Computed values

With GFN1-xTB (tight binding), we obtain for Ga5P4Sb (space group Imm2) a VRH shear modulus G of 34.98 GPa, an E_Hill of 89.21 GPa, a Poisson's ratio νH in the Hill approximation of 0.275, an empirical Vickers hardness estimate of 5.282 GPa, a speed of sound (longitudinal, polycrystalline) of 5.193 km s⁻¹ and a vt (polycrystal) of 2.892 km s⁻¹.

Calculations on Cd2Hg2ZnTe5 (space group Imm2) with PBEsol (remark: doubtful: the gap is so narrow that the bands may be crossed or inverted) yield a calculated smallest valence-to-conduction band gap at the same k-point of 0.047 eV.

Calculations on Ca₃Mg (space group Pm3̄m, no. 221) with HSE06 yield a cell volume per atom of 37.7 Å³/atom.

With r²SCAN, we obtain for LaMg₂Zn₂ (space group Fmmm, no. 69) an electronic density of states near the Fermi level (within about 0.4 eV) of 0.735 states/eV per atom.

Calculations on Ba2IrCu (space group R3m) (at 2 GPa) with optB88-vdW yield an electronic density of states near the Fermi level (within about 0.2 eV) of 0.397 states/eV per atom.

With PBEsol, we obtain for Cu₂S₂SeSnTeZn (space group Cm, no. 8) an electronic density of states near the Fermi level (within about 0.4 eV) of 0.149 states/eV per atom, a VRH shear modulus G of 26.23 GPa, an E_Hill of 69.73 GPa, a largest normal-mode wavenumber at the simulation cell's Brillouin-zone center of 296.1 cm-1, an E_mix (ref. Cu₂ZnSnS₂Se₂ and Cu₂ZnSnS₂Te₂, both Fmm2) of 1.944 meV atom⁻¹ and a Poisson's ratio νH in the Hill approximation of 0.329.

With PBEsol, we obtain for ordered LaP₀.₅Sb₀.₅ (space group R3̄m, no. 166) a cell volume per atom of 29.9 Å³/atom.

Calculations on CuHfInSe₃ (space group Cmcm, no. 63) with HSE03 yield a calculated band gap of 0.58 eV.

With PBEsol, we obtain for Mg₃Mn₃Se₄Te₂ (space group P3m1, no. 156) (remark: not the ground state) a VRH shear modulus G of 11.99 GPa, an E_Hill of 32.97 GPa, an elastic modulus C11 of 62.62 GPa, an elastic modulus C12 of 35.06 GPa, an elastic modulus C13 of 32.48 GPa and an elastic modulus C33 of 68.90 GPa.

With RPA@r2SCAN, we obtain for Al₂NbTi₃W₂ (space group I4mm, no. 107) a formation energy per atom of -0.23 eV per atom.

With HSE06, we obtain for AsCu₂NaTe₄ (space group I4̄2m, no. 121) a calculated smallest valence-to-conduction band gap at the same k-point of 1.109 eV and a directionally averaged hole effective mass (harmonic mean) of 0.549 m_e.

With r2SCAN+D3(BJ), we obtain for GeIn₅ (space group P2/m, no. 10) an electronic density of states near the Fermi level (within about 0.4 eV) of 0.424 states/eV per atom.

Calculations on ordered PbSe₀.₅S₀.₂₅Te₀.₂₅ (space group Cmmm, no. 65) with r²SCAN yield a lowest optical phonon frequency at Γ (imaginary shown as negative) of 15.94 cm-1.

Calculations on ordered Sc₀.₇₅In₀.₁₂₅Ga₀.₁₂₅N (space group R3m, no. 160) with RS-DDH yield a calculated smallest valence-to-conduction band gap at the same k-point of 2.049 eV.

With MACE-MPA-0 (machine-learned potential), we obtain for Cu₃Ga₂Zn (space group P4/mmm, no. 123) a lowest optical phonon frequency at Γ (imaginary shown as negative) of 70.87 cm-1.

With rev-vdW-DF2, we obtain for N₄TiWZr₂ (space group Pmm2, no. 25) a cell volume per atom of 10.8 Å³/atom.

Calculations on Bi₂CsF₇ (space group Cmmm, no. 65) (uniaxial strain ∥ [001]: -0.75%) with HSE06 yield an a-axis length of 7.315 Å, a unit-cell edge length b of 11.98 Å, a lattice constant c of 4.520 Å, a calculated density of 5.731 g/cm³, a mean nearest-neighbour distance of 2.392 Å and a shortest F–X distance (X in the first shell) of 2.269 Å.

With LDA, we obtain for ordered Ga₀.₂₅Al₀.₇₅P₀.₂₅Sb₀.₇₅ (space group Pm, no. 6) an electron effective mass m* of 0.17 m_e.

With HISS, we obtain for As₂Os₃ (space group P3̄m1, no. 164) (+3% [0001]/[112̄0] shear strain) an electronic density of states near the Fermi level (within about 0.2 eV) of 0.389 states/eV per atom, a strain energy per atom of 5.082 meV atom⁻¹ and a shear component of the stress tensor of 4.029 GPa.

With r²SCAN, we obtain for La3AuGa2 (space group P4/mmm) a formation energy per atom of -0.69 eV per atom.

Calculations on ordered ZnS₀.₈Te₀.₂ (space group R3m, no. 160) (P = 1.5 GPa) with r2SCAN+SOC yield a calculated smallest valence-to-conduction band gap at the same k-point of 0.458 eV.

Calculations on ordered In₀.₈Al₀.₂As (space group I4̄m2, no. 119) with HSE06 yield a calculated smallest valence-to-conduction band gap at the same k-point of 0.767 eV.

With r²SCAN, we obtain for Mo₅W (space group C2/m, no. 12) a calculated band gap of 0.00 eV.

Calculations on TiNbSiGe (space group Pmm2) with PBEsol yield a lowest optical phonon frequency at Γ (imaginary shown as negative) of 32.04 cm-1.